- CsFeS2 (space group Immm), +1.5% [010] uniaxial strain: DFT (PBEsol) maximum local spin moment 2.826 Bohr magnetons
- MgNi2O3 (space group P-3m1), -3% (0001) biaxial strain: WC maximum local spin moment 1.539 Bohr magnetons, energy relative to the unstrained structure 17.00 meV atom⁻¹, direction-averaged in-plane stress σ_ip (positive for tension) -9.974 GPa